{"formula": "Cr3N6NbTi2", "sg": "#156", "case": "V_Cr^{0} center (site 2 of 3), calculated in a cell of 48 atoms", "xc": "PBEsol+DMFT", "largest paramagnetic-state d-shell local moment at long times [μB]": 2.755, "largest instantaneous d-shell magnetic moment [μB]": 3.011}